{"compound": "O_i near the interfaces of the HfO2/SiO2/Si(110) stack", "system": "4.1 Å into the amorphous HfO2 from interface 3, the second interface of SiO2 with HfO2, bonded to 2 Hf + 1 O at charge 0, bonded to 3 Hf at charge -2", "method": "TASK", "remark": "one site in one model; shallow levels aren't counted; the defect moves or rebonds away from this site; its depth differs with its charge", "stable charge q for E_V ≤ E_F ≤ E_C of Si [e]": -2}
{"compound": "Si on Hf's site near the interface of HfO2 on Si(001)", "system": "6.2 Å into the amorphous HfO2 from interface 1, the upper (001) face of Si against HfO2, at a site bonded to 6 O", "method": "r2SCAN meta-GGA", "remark": "one site in one model; shallow levels aren't counted", "stable charge q for E_V ≤ E_F ≤ E_C of Si [e]": 0.00}
{"compound": "B_Si close to the Si3N4–Si(001) interface", "system": "9.3 Å into the Si from interface 1", "method": "r2SCAN meta-GGA", "remark": "one site in one model; shallow levels aren't counted", "stable charge q for E_V ≤ E_F ≤ E_C of Si [e]": -1}
{"compound": "Hf on Si's site near the interface of Hf0.5Zr0.5O2/SiO2 on Si(001)", "system": "2.5 Å into the amorphous SiO2 from interface 2, the first interface of SiO2 with Hf0.5Zr0.5O2, at a site bonded to 4 O", "method": "r2SCAN meta-GGA", "remark": "one site in one model; shallow levels aren't counted", "stable charge q for E_V ≤ E_F ≤ E_C of Si [e]": 0.00}
{"compound": "B on Si's site near the interface of SiO2 on Si(001) (model 2)", "system": "2.8 Å into the Si from interface 1", "method": "TASK", "remark": "one site in one model; shallow levels aren't counted; includes a wider rearrangement of the stack", "stable charge q for E_V ≤ E_F ≤ E_C of Si [e]": -1}
{"compound": "near-interface O vacancy in Si2N2O/Si(001)", "system": "2.3 Å into the amorphous Si2N2O from interface 1, at a site bonded to 2 Si", "method": "HSE06 hybrid DFT", "remark": "one site in one model; shallow levels aren't counted", "stable charge q for E_V ≤ E_F ≤ E_C of Si [e]": 0.00}